HSE run on WO3 in P21/c, Ir_W finished: distance from the Ir atom to its nearest neighbour, O (charge +3) = 1.72 Å, displacement of the Ir atom from the lattice site (charge +3) = 0.18 Å, distance from the Ir atom to its nearest neighbour, O (charge +2) = 1.76 Å, displacement of the Ir atom from the lattice site (charge +2) = 0.19 Å, distance from the Ir atom to its nearest neighbour, O (charge +1) = 1.75 Å, displacement of the Ir atom from the lattice site (charge +1) = 0.17 Å